Computed values

- freestanding (001)-oriented tetragonal Hf0.5Zr0.5O2 (P42/nmc) thin film with a thickness of 7 cation layers, indexed on a 3.6 × 3.6 × 5.2 Å cell, Hf and Zr in alternate planes, bare: PBEsol in Quantum ESPRESSO on r2SCAN+rVV10 geometries (remark: not checked against measurements) E_surf (mean of both faces) 1.39 J/m^2
- freestanding (001)-oriented tetragonal ZrO2 (P42/nmc) thin film with a thickness of 8 cation layers, indexed on a 3.6 × 3.6 × 5.2 Å cell, with 2 H2O taken up on each face per 26 Å² cell: HSE06 on r2SCAN+rVV10 geometries (remark: the same calculation in r2SCAN+rVV10 missed its lab check; it may have no barrier to the lower form; only metastable) E_surf (mean of both faces, relative to the crystal and free H2O at 0 K) 0.27 J/m^2, reaction energy per H2O taken up by the bare film (negative if exothermic) -0.807 eV
- free-standing (-101) slab of monoclinic (P21/c) HfO2 with 8 cation layers, with 3 HF taken up on each face per 35 Å² cell: LDA on r2SCAN+rVV10 geometries (remark: not checked against measurements) E_surf (mean of both faces, relative to the crystal and free HF at 0 K) -1.22 J/m^2, E_rel w.r.t. monoclinic P21/c bulk and HF(g) at 0 K -330.0 meV per cation, reaction energy per HF taken up by the bare film (negative if exothermic) -2.117 eV
- RuAl(301) surface (Pm-3m), unreconstructed, vicinal to Al-ended (100), second lowest-energy edge termination in PBEsol at midway chemical potentials, whose least coordinated atom is Al with 8 neighbours, with 0.5 fewer Al atoms per period than the crystal and its terraces would have: DFT-PBEsol (remark: not checked against measurements) E_surf (chemical potentials midway between the pure elements' limits) 1.97 J/m^2